Computed values

With PBE+D3, we obtain for tetragonal CsNaF2 in P4/mmm, #123 a C33 of 61.39 GPa and a C44 of 10.84 GPa.
Calculations on trigonal CdMg3O4 in P3m1, #156 with AM05 yield an electron effective mass m* of 0.30 m0.
Calculations on Hf2ZrNbO8 in Pmm2 (-0.75% biaxial strain in the (001) plane) with SevenNet-l3i5 (machine-learned potential) yield a mean atomic volume of 11.3 Å³ per atom.
Calculations on cubic Li2AuSb in F-43m, #216 with SCAN yield a computed E_gap of 0.00 eV.
With LAK, we obtain for tetragonal GaSc4Al2N7 in I4mm, #107 (+2.25% biaxial strain in the (110) plane) an electron effective mass m* of 0.33 m0.
Calculations on an atomically thin sheet of GeBi2Te4 (+4% biaxial strain in its plane) with DFT (PBEsol) yield a ΔE vs. the undeformed cell of 22.06 meV/atom and an average in-plane stress σ2D (+ tensile, − compressive) of 3.546 N/m.
With MACE-MPA-0 (machine-learned potential), we obtain for monoclinic ZnWO4 (-0.75% uniaxial strain along [100]) a ΔE vs. the undeformed cell of 0.286 meV/atom and a uniaxial stress (tension positive) of -1.048 GPa.
Calculations on orthorhombic Ti3Ru2Al3 in Pmm2, #25 with DFT (PBE) yield a computed E_gap of 0.00 eV.